crystal, space group, functional, result
CdSb4Te7, P-3m1, HSE06+D3, formation energy per atom -0.17 eV/atom
titanite-type AlCaFO4Si, -, r2SCAN meta-GGA, net magnetic moment μ 0.00 μB/atom